DFT results

| compound | symmetry | theory | result |
|---|---|---|---|
| ZrRuNiIn | F-43m, cubic | WC | DOS within ~0.2 eV of E<sub>F</sub> 0.747 states/eV per atom; average v<sub>F</sub> 3.560 10⁵ m/s |
| Nb7Ta | I4/mmm | DFT-r2SCAN | DOS within ~0.2 eV of E<sub>F</sub> 1.445 states/eV per atom |